First-principles data

Ca11Sr (P4/mmm, tetragonal), neutral Ca vacancy (site 3 of 5), 24 atoms per supercell by DFT (PBEsol) → density of states within about 0.4 eV of the Fermi level 1.248 states/eV per atom
Ni5O8 (C2/m, monoclinic), neutral Ni vacancy (site 1 of 3), 26 atoms per supercell by DFT (r2SCAN) (remark: not the ground state) → net spin moment of the cell 7.997 μB, largest spin moment on one atom 1.486 μB
PbSn3MgSe5 (Cm, monoclinic) by hybrid DFT (HSE06) → energy of mixing from MgPb4Se5 and MgSn4Se5 in the C2/m structure 1.233 meV/atom
Zn3AgRh2 (Cmmm, orthorhombic) by r2SCAN+D3(BJ)+SOC → density of states within about 0.4 eV of the Fermi level 0.209 states/eV per atom
CsHO (Pnma, orthorhombic), K incorporated on the Cs sublattice, 1-in-16 replacement by hybrid DFT (HSE06) → theoretical widest gap near the Fermi level 5.197 eV, theoretical gap between filled and empty levels 5.197 eV
Cd7Se2Te5 (R3m), Au substituting for Cd (site 4 of 7), 1 in 21 by DFT (r2SCAN) → lattice constant a 4.544 Å, lattice constant c 77.74 Å, mean distance from the doped site to its 4 nearest neighbours 2.684 Å, change in volume per atom -0.739 %
Zr5TiN (Cm) by DFT (PBEsol) → formation energy -0.56 eV/atom
AuMoZr2 (P4/mmm, tetragonal) by DFT (r2SCAN) → volume 19.2 Å³/atom
NbTa2K3O9 (Cmmm, orthorhombic), neutral O vacancy (site 2 of 4), 30 atoms per supercell by DD-RSH-CAM (remark: doubtful: the run may have ended in a false, metastable or unconverged electronic or spin state) → theoretical widest gap near the Fermi level 3.388 eV, theoretical gap between filled and empty levels 0.000 eV, net spin moment of the cell 0.250 μB, largest spin moment on one atom 0.039 μB
Ir6Al2B (Fm-3m), (111) surface, 4.5 Å film by rMS-RPBEl → work function 5.36 eV
(101) RuNb4Ta5 surface (P4/mmm, tetragonal), 9.5 Å thick by r2SCAN+SOC → density of states within about 0.2 eV of the Fermi level 0.956 states/eV per atom
RuCoCu2 (P4/mmm), (110) surface, 5.3 Å film by DFT (PBEsol) → work function 4.80 eV
(10-10) Al2Co3Mo3 surface (R32, rhombohedral), 10.0 Å thick by DFT (r2SCAN) → work function 4.56 eV
Co2BaB2 (I4/mmm, tetragonal) by HSE12 → theoretical band gap 0.00 eV
(11-20) TlRuF6 surface (R-3m, rhombohedral), 7.7 Å thick by DFT (PBEsol) → electron affinity 6.74 eV
ErSCl (Pmmn, orthorhombic) by HSE03 → net magnetic moment 1.00 μB/atom
NaPb2O6I (P21/c), P substituting for O (site 1 of 3), 1 in 24 by DFT (r2SCAN) → theoretical widest gap near the Fermi level 1.304 eV, theoretical gap between filled and empty levels 0.756 eV
ZnVO3 (Cmcm), (010) surface, 20.3 Å film by DFT-LDA (remark: doubtful: it includes the strain energy of another functional's geometry) → surface energy 0.85 J/m2
TiP2S6 (R3, rhombohedral), neutral Ti vacancy, 36 atoms per supercell by DFT (PBEsol) (remark: doubtful: the moment doesn't fit the electron count, so bands are partly filled on this k-mesh) → net spin moment of the cell 1.576 μB, largest spin moment on one atom 0.357 μB
GaSiTe4 (I-4, tetragonal), S incorporated on the Te sublattice, 1-in-20 replacement by optB88-vdW (remark: doubtful: it includes the strain energy of another functional's geometry) → substitution energy -0.83 eV
eulytine-type bismuth germanate, Ru incorporated on the Bi sublattice, 1-in-8 replacement by hybrid DFT (HSE06) (remark: doubtful: it includes the strain energy of another functional's geometry) → substitution energy 2.70 eV
YLa3Te4O4 (C2, monoclinic) by SCAN+rVV10 (remark: doubtful: it includes the strain energy of another functional's geometry) → formation energy -2.64 eV/atom
(001) Y4CTe2 surface (C2/m, monoclinic), 21.8 Å thick by DFT (PBEsol) → surface energy 0.60 J/m2
(110) Au5La4Ca surface (P4/mmm, tetragonal), 10.4 Å thick by DFT (r2SCAN) → work function 2.81 eV